CdZnTe2 (110) covered by AgZn
functional: r2SCAN with HSE06 band edges
remark: this method failed its lab check
n-type Schottky barrier: 0.64 eV
p-type Schottky barrier: 0.84 eV

LaScO3 (001) on top of BaSnO3 (110)
functional: r2SCAN+rVV10
work of separation (WoS): 3.23 J/m²
shortest cross-interface distance d_min: 2.03 angstrom
interfacial dipole: -0.18 eV